Task: estimate the the study of adsorption in BEEF-vdW (on RPBE's structures) result for the (100) surface of Ti4Ni2O in Fd-3m.
Answer: BEEF-vdW ensemble spread of the H* binding energy 0.07 eV, BEEF-vdW ensemble spread of the Cl* binding energy 0.23 eV and BEEF-vdW ensemble uncertainty in the adsorption energy difference between H and Cl 0.22 eV

Q: What does GW (G0W0@r2SCAN) give for GeO6TeZn in P312, no. 149 (start: r²SCAN)?
A: The theoretical energy band gap is 4.62 eV.